Crystal	Method	Remark	Result
a-S0.375Ge0.37Ga0.13Te0.125	a learned potential	-	density (d) 4.108 g/cm³; atomic number density 38.711 atoms/nm³; average number of nearest neighbors per atom 3.133
a-Si0.75P0.18Al0.07Ox	r²SCAN+rVV10	a learned potential made the glass	mass per unit volume 2.239 g/cm³; modulus of elasticity 60.405 GPa; average coordination number of the cations 4.021; average bond length 1.614 angstrom; formation energy -2.836 eV atom⁻¹
amorphous Nb11Te89 oxide	r²SCAN+rVV10	a learned potential made the glass	mass per unit volume 5.436 g/cm³; modulus of elasticity 43.889 GPa; average coordination number of the cations 4.228; average bond length 1.959 angstrom; formation energy -1.317 eV atom⁻¹
a-Hf0.45Y0.28Al0.27Ox	r²SCAN+rVV10	a learned potential made the glass	volumetric mass density 6.82 g/cm³
a-Se0.57Sb0.27Ge0.08Te0.08	r²SCAN+rVV10	a learned potential made the glass	mass per unit volume 4.989 g/cm³; modulus of elasticity 18.363 GPa; average number of nearest neighbors per atom 2.503; average bond length 2.587 angstrom; formation energy -0.164 eV atom⁻¹
amorphous aluminum silicon yttrium oxynitride (Al0.52Si0.3Y0.18O1.348N0.201)	r²SCAN+rVV10	a learned potential made the glass	volumetric mass density 3.37 g/cm³
Fe0.55P0.19Co0.18B0.08 metallic glass	r2SCAN	a learned potential made the glass	volumetric mass density 7.20 g/cm³
amorphous zirconium hafnium oxide (Zr0.66Hf0.34O2)	r²SCAN+rVV10	a learned potential made the glass	volumetric mass density 6.93 g/cm³
a-Al0.53B0.39P0.08Ox	r²SCAN+rVV10	a learned potential made the glass	mass per unit volume 2.604 g/cm³; modulus of elasticity 91.636 GPa; average coordination number of the cations 3.965; average bond length 1.658 angstrom; formation energy -2.869 eV atom⁻¹
a-Se0.83Si0.11As0.06	r²SCAN+rVV10	a learned potential made the glass	volumetric mass density 3.92 g/cm³
a-Se0.49Ge0.38S0.08As0.05	a learned potential	-	density (d) 4.248 g/cm³; atomic number density 35.229 atoms/nm³; average number of nearest neighbors per atom 2.814
a-Nb0.68Ti0.32Ox	r²SCAN+rVV10	a learned potential made the glass	volumetric mass density 4.18 g/cm³